Calculated properties

[B2GP-PLYP-D3(BJ)//ωB97X-D3(BJ)] gas-phase dissociative electron attachment e⁻ + MgH(NHMe) → MgH + NHMe⁻ (remark: not checked against measurements): thermochemical threshold Eth(0 K) = 2.83 eV
[r²SCAN+rVV10] (Gd, Ta) co-doped rutile TiO2 with 1 Gd and 1 Ta on Ti sites in 8 formula units, lowest arrangement found, stress-free, space group P1, the ideal rutile cell's axes a ≤ b (remark: this method missed its lab check; the cell is polar, so this may be a frozen ferroelectric's response; undoped rutile TiO2 comes out much too soft): frequency of the a-polarised soft phonon = 40 cm⁻¹, frequency of the soft mode polarized along b = 40 cm⁻¹, soft phonon frequency for polarization along c = 85 cm⁻¹, relative contribution of the soft mode to the lattice dielectric constant along a = 0.22, fractional soft-mode contribution to ε_ion along b = 0.34, relative weight of the soft mode in the phonon part of the permittivity (E ∥ c) = 0.25
[optB88-vdW//rev-vdW-DF2] surface step Ta(CH3)3Cl2* + AlCl2* → Ta(CH3)3Cl* + AlCl3* on the aluminum-terminated (110) face of Al3Ta (remark: this method puts whole depositions too far uphill; an adsorbed state has a lower form, perhaps behind a barrier): reaction energy at infinite separation of the adsorbed species = -2.14 eV
[r²SCAN-D4//ωB97X-D3(BJ)] gas-phase dissociative ionization e⁻ + GaEt2 → GaEt⁺ + C2H5 + 2 e⁻ (remark: not checked against measurements): thermochemical threshold Eth(0 K) = 8.50 eV
[rev-vdW-DF2] COOH* dissociation into CO2* + H* on ScSi(010) (Sc/Si termination, c < a < b setting) (remark: this method missed its lab check; the program warned about an electronic state): Ea from the adsorbed reactant = 0.88 eV
[HSE06 ΔSCF on r²SCAN+rVV10 geometries] Si(100)-(2×1) with every dimer capped by one OH and one H, the OH groups aligned on one side of the row, F atom (bonded to Si of the surface; one of 2 alike) of reacted SF6 (split into F4S (with no bond to the surface) and 2 × F (on Si)), coverage 0.85 per nm² (remark: not checked against measurements; other products may be lower): F 1s binding energy shift relative to F bonded to S in gas-phase SF6 = -4.79 eV
[LAK] an O vacancy in a stack of amorphous Ta2O5 between TiN(001) electrodes, 3.9 Å from the electrode's outer plane at interface 1, in the amorphous Ta2O5, at a site bonded to 2 Ta, 8.6×10¹³ per cm² (remark: one site in one model): Bader charge transfer from defect to electrode, in electrons gained by the electrode = 0.02
[RPBE//rev-vdW-DF2] SiI2OCH(CH2N(CH3)2)(CH3) fragment on Ni–Si-terminated NiSi (111) (remark: the same calculation in rev-vdW-DF2 missed its lab check): formation energy (against CH4(g), NH3(g), H2O(g), SiH4(g), HI(g) and H2(g)) = 3.58 eV
[LC-ωPBE-D3(BJ)/SMD//B3LYP-D4] the aqueous cleavage of the Ge-O bond of Ge(OH)F2-OGe(OH)3 (a cluster model of GeO2) by water, 3 further explicit waters, in pure water, associative path (remark: this method missed its lab check): ΔG(separated reactants → adduct Int4) at 25 °C = 10.6 kJ/mol, free-energy difference at 25 °C (fifth transition state, with Ge–O cleavage, minus separated reactants) = 11.2 kJ/mol, Gibbs free energy of the product complex relative to the separated reactants at 25 °C = -3.7 kJ/mol
[DFT (r2SCAN)] antipolar orthorhombic (Pbca) ZrO2 with Y on 12.5% of the cation sites, Ce on 6.25% of the cation sites and compensating vacancies on 3.12% of the O sites, stress-free, one quasi-random Zr26Y4Ce2O62 cell (remark: not checked against measurements; the polar phase is strongly distorted; the antipolar phase is strongly distorted): total energy difference with respect to the polar Pca2_1 polymorph = 2.1 meV per formula unit
[hybrid DFT (HSE06)] HfZrO4 [Pc], F on O's site next to interstitial H, polar orthorhombic phase, Hf and Zr in alternate (001) planes, charge -1, spin 1/2, on the O site with 1 Hf and 2 Zr at a mean 2.11 Å, about C1 symmetry, nucleus: O with 2 Hf at 2.11 to 2.22 Å and 2 Zr at 2.15 to 2.27 Å, 2.15 Å from the atom with the most spin (remark: this charge is never the stable one): ¹⁷O HFC principal value Aii (lowest in magnitude) = 2.02 MHz, ¹⁷O HFC principal value Aii (second largest in magnitude) = 2.42 MHz, largest-magnitude principal value of the ¹⁷O hyperfine tensor = -7.55 MHz, core spin-polarisation contribution to A_iso(¹⁷O) = 1.66 MHz
[DFT (r2SCAN)] amorphous indium zinc oxide with an atomic In:Zn ratio of 1:5, O atom (bonded to 1 In and 3 Zn; 3.43 Å from the defect) at interstitial H (charge +1; as a hydroxyl; nearest metals Zn at 2.5 Å, Zn at 2.5 Å, Zn at 2.5 Å, Zn at 2.6 Å and Zn at 2.7 Å) (remark: not checked against measurements; a learned potential made the glass; without the cell's charged background, about 0.2 eV higher per unit of positive charge; with the core hole its sign may differ): initial-state ΔBE(O 1s) vs. the O mean in the defect-free film = 0.21 eV, defect-induced initial-state shift in the O 1s binding energy of the same atom = 0.01 eV
[DFT (r2SCAN)] amorphous In-Ga-Zn oxide (In:Ga:Zn = 10:1:1), O atom (bonded to 3 In and 1 Ga; 2.83 Å from the defect) (the higher in coupling of 2 such) at an O vacancy holding one H (charge +1; as H on metal; the missing O was bonded to 4 In; nearest metals In at 2.0 Å, In at 2.3 Å, In at 2.6 Å, In at 2.7 Å and Ga at 3.4 Å) (remark: such values missed their lab check; a learned potential made the glass): ¹⁷O C_Q = 2.92 MHz, EFG asymmetry parameter η = 0.17
[r²SCAN-D4//ωB97X-D3(BJ)] gas-phase ion-pair process e⁻ + WF(NH2) → WF⁺ + NH2⁻ + e⁻ (remark: not checked against measurements; a ground state's spin is unsure): thermochemical threshold Eth(0 K) = 11.57 eV
[RPBE on rescaled r²SCAN geometries] ruthenium aluminide [Pm-3m], B bound to the Al vacancy (remark: not checked against measurements; the lone vacancy reconstructs, with one Ru atom moved from its own site to a site of Al): log10 of the vacancy-to-host-atom ratio at which half of the boron is trapped at 100 °C = -32.4, log10 of the vacancy-to-host-atom ratio at which half of the boron is trapped at 400 °C = -18.1, log10 of the vacancy-to-host-atom ratio at which half of the boron is trapped at 800 °C = -11.5
[rev-vdW-DF2//r²SCAN+rVV10] pristine Mo(110), reaction thiophene → C4H4S* (with its ring open), 1.12 nm² cell (remark: r2SCAN+rVV10 missed its lab check on barriers; the saddle may be that of another motion): reaction barrier from the adsorbed state = 0.05 eV, transition-state energy referenced to the reactants at infinite separation = -2.58 eV
[r²SCAN+rVV10] a rearranged form of bare β-Ga2O3(010), after replacing 0.7 O per nm² by 2 F each, 1.37 nm² cell (remark: a rebuilt layer, which a real surface needn't reach; from a provisional projection): ICOHP(F-Ga), mean for added F bonded to 2 Ga = -4.24 eV, avg. F-Ga bond order from ICOBI, added F on 2 Ga = 0.38
[r²SCAN+rVV10] AlN(10-10), with one OH on each top Al and one H on each top N, after replacing 4.3 OH per nm² by Cl, 0.93 nm² cell (remark: the starting surface has a lower form): change in the vacuum level from the unmodified surface, with potentials aligned deep in the slab = 1.15 eV
[hybrid DFT (HSE06)] Al on Hf's site in a stack of monoclinic HfO2(010) between TiN(001) electrodes with 3.7 more O per nm², 5.9 Å from the electrode's outer plane at interface 1, in the monoclinic HfO2, at a site bonded to 7 O, 9.4×10¹³ per cm² (remark: one site in one model): q at EF of the electrode = -1 e, Bader charge transfer from defect to electrode, in electrons gained by the electrode = -0.44, minimum bond length at the Al atom (Al–O bond) = 1.9 Å, Bader partial charge of Al = 2.59 e
[DFT (r2SCAN)] amorphous InGaZnO4, O atom (bonded to 2 In and 2 Zn; 3.48 Å from the defect) at an O vacancy (charge +2; the missing O was bonded to 2 In, 1 Ga and 1 Zn; nearest metals In at 2.3 Å, In at 2.3 Å, Zn at 2.5 Å, Ga at 2.9 Å and Ga at 3.2 Å) (remark: such values missed their lab check; a learned potential made the glass; the sign means little, as η is near 1): ¹⁷O C_Q = 1.58 MHz, EFG asymmetry parameter η = 0.91
[r²SCAN-D4//ωB97X-D3(BJ)] gas-phase reaction e + SnCl2(CO) → SnCl(CO) + Cl⁺ + 2e (remark: not checked against measurements): thermochemical threshold Eth(0 K) = 16.73 eV
[PBEsol ΔSCF on r²SCAN+rVV10 geometries] bare Ru(0001) surface, surface Ru atom (bonded to 9 Ru, and to N of the adsorbate; 0.1 Å above the adsorbate-free surface's top heavy atom) beside intact adsorbed NF3, coverage 0.99 per nm² (remark: its lab check passed, but had no case like this; at best metastable, as a reacted form is lower): Ru 3d5/2 BE (vs. EF, one-point calibration to experiment) = 279.84 eV, Ru 3d5/2 BE shift from the substrate signal = -0.16 eV
[ωB97M-V/SMD//B3LYP-D4 with no outer waters] [Sn(C3H4N2)(H2O)3]2+ cation in aqueous media, distorted seesaw, singlet, ligand bound by 1 ring N, protonated at ring N; ligand, in any protonation state: imidazole: HOMO energy = -9.593 eV, lowest unoccupied molecular orbital (LUMO) energy (state may be diffuse) = 0.333 eV, implicit solvation energy = -852.3 kJ/mol, electric dipole moment μ (centre-of-mass origin) = 9.62 D
[r²SCAN+rVV10 with HSE06 band edges] wurtzite CdSe [P63mc], B on Se's site (remark: a further charge may be stable): highest thermodynamically stable charge state = 3 e, minimum stable charge state = -1 e